Crystal; Space group; Method; Remark; Energy of formation [eV per atom]
Cd7 S3 Te4; R3m, #160; MACE-MPA-0 (machine-learned potential); -; -0.51
C1 Hf4 O1; I4₁md, #109; DFT (LDA); doubtful: it includes the strain energy of another functional's geometry; -1.40
Ir3 Si2; P3̄m1, #164; MACE-MPA-0 (machine-learned potential); -; -0.59
Al1 Cu2 Se4 Tl1; I4̄2m, #121; DFT-r2SCAN; -; -0.53
Ag7Pd2; I4/mmm; DFT-r2SCAN; -; -0.04
Fe5 Si7; I4mm, #107; MACE-MPA-0 (machine-learned potential); -; -0.33
Mo6 Nb1 Ni5; Immm, #71; r²SCAN+rVV10; doubtful: it includes the strain energy of another functional's geometry; 0.23
Ba1 O6 Pb1 Ru1 Sr1; F4̄3m, #216; DFT-HSE06; not the ground state; -1.71
YSc2SiC; P4/mmm; DFT-PBEsol; -; -0.66
TiReSe2Te2; C2/m; rev-vdW-DF2; -; -0.48
PdRu6Sn4; P3m1; DFT-r2SCAN; doubtful: it includes the strain energy of another functional's geometry; 0.09
Cr1 Nb15; Cmmm, #65; MACE-MPA-0 (machine-learned potential); -; 0.01
U2Co3Al; P63/mmc; OFR2; doubtful: it includes the strain energy of another functional's geometry; -0.30
In5AlN6; Pm; PET-MAD-S 1.6 (machine-learned potential); -; -0.32
TaMoCo3Ni3; Amm2; DFT-HSE06; -; 0.18
Mn1 S6 Y2 Zr1; R3, #146; DFT-PBEsol; -; -1.60
As8 Si1 Sn3 Zn4; C2, #5; PET-OMAD-S (machine-learned potential); -; -0.13
Ta5Rh; Cmmm; BEEF-vdW; -; -0.19
Ag3 Cu1 Pt4; P3m1, #156; DFT-r2SCAN; doubtful: it includes the strain energy of another functional's geometry; 0.03
Re2 S2 Se1 Te1; Pm, #6; r²SCAN+rVV10; -; -0.32
Ga1 O3 Sb1; Pnma, #62; DFT-r2SCAN; -; -1.56
Hf6 Ta1 Zr1; Amm2, #38; DFT-PBEsol; -; 0.09
C₇H₅N; Pc, #7; rev-vdW-DF2; doubtful: it includes the strain energy of another functional's geometry; 0.17
Cu1 Pd1 Sr1 Zn1; R3m, #160; MACE-MPA-0 (machine-learned potential); -; -0.40